Computed values

* Ba₂Sc₂O₅ (130) (Cmmm): r2SCAN γ_surf 0.83 J m⁻²
* CuMg₃₁Ti₇NbN₃₂ (P1): r2SCANh net magnetic moment μ 0.00 μ_B/atom
* LaRu₂Si (Cmcm): r2SCAN+rVV10 V/N 18.9 Å3/atom
* aluminum oxide bromide (Pca2₁): HSE06+D3 V/N 19.6 Å3/atom
* Re5RuN2 (P2/m): r2SCAN density 18.18 g/cc, cohesive energy per atom 6.76 eV atom⁻¹, total DOS at the Fermi energy 0.41 per eV per atom
* Y4O4NI (P-3m1): r2SCAN+rVV10 formation enthalpy -3.15 eV atom⁻¹
* SrBi2O4 (Pnma): r2SCAN+rVV10, with faces that a learned potential relaxed and DFT didn't nanoparticle formation energy ΔE_f at a size of 5 nm, using slab models relaxed only with a machine-learned interatomic potential -1.815 eV atom⁻¹
* Sb₂Si₂O₇ (P1̄): r2SCAN formation enthalpy -2.26 eV atom⁻¹